Simulation summary

V3Te (Pm-3n) | r2SCAN meta-GGA | pressure coefficient dω/dp of the highest optical phonon 3.5 cm-1/GPa | Grüneisen parameter of the highest-frequency mode 2.28 | minimum mode Grüneisen parameter for frequencies at or above 50 cm-1 1.5 | bulk modulus B 190 GPa